Calculations on Mg2In3Ga2 in P-1, triclinic with DFT (r2SCAN) yield a ρ × λ (worst axis) of 20.3 ×10⁻¹⁶ Ω m².